Calculated properties

Formula & System & Method & Remark & Initial-state In 3d core-level binding-energy shift relative to the perfect crystal, averaged over 3 atoms 2.8 Å from the defect center [eV] & Initial-state P 2p core-level binding-energy shift relative to the perfect crystal, averaged over 3 atoms 3.3 Å from the defect center [eV] & Initial-state P 2p core-level binding-energy shift relative to the perfect crystal, averaged over 5 atoms 4.2 Å from the defect center [eV] & Initial-state In 3d core-level binding-energy shift relative to the perfect crystal, averaged over 5 atoms 4.4 Å from the defect center [eV] & Initial-state P 2p core-level binding-energy shift relative to the perfect crystal, averaged over 3 atoms 5.0 Å from the defect center [eV] \\
\hline
ZB InP & cadmium–nitrogen defect pair (Cd$_\text{In}$–N$_\text{P}$), charge -1 & r2SCAN & such values missed their lab check, which had only other elements; one k-point can split like atoms by about 0.3 eV & -0.10 & -0.51 & -0.22 & -0.34 & -0.20 \\